DFT results

At the HISS level, V_O near the a-Al2O3/β-Ga2O3(-201) interface (3.1 Å into the amorphous Al2O3 from interface 1) (remark: one site in one model; a metastable level in HSE06; the same calculation in HSE06 missed its lab check) shows a (+1/0) defect level above EV of β-Ga2O3 of 5.17 eV.